Calculated properties

[DFT-PBEsol] hexagonal BaAlSi (space group P-6m2, no. 187): Debye temperature derived from elastic moduli = 344.2 K